Computed values

Formula  Case  Method  Remark  Average net cation charge from Bader analysis in cation layer 1 from the surface, mean of both surfaces [e]  Average net cation charge from Bader analysis in cation layer 2 from the surface, mean of both surfaces [e]  Average net cation charge from Bader analysis in cation layer 3 from the surface, mean of both surfaces [e]  Average net cation charge from Bader analysis in cation layer 4 from the surface, mean of both surfaces [e]
free-standing HfO₂ slab (parent phase: tetragonal P42/nmc, orientation: (100), cation layers: 8)  (a, b, c) = (3.6, 3.6, 5.2) Å for indexing, 2:1 Cl-for-O exchange on both faces, 1 O replaced per face per 37 Å² cell  r²SCAN+rVV10  not checked against measurements; it may have no barrier to the lower form; only metastable  2.59  2.66  2.67  2.68